[HSE06] ScGa3InN5 (Imm2, orthorhombic) (remark: doubtful: the cell and its end members may not have kept one structure): energy relative to the composition-weighted average of Sc4InN5 and Ga4InN5 in their Immm forms = 26.04 meV per atom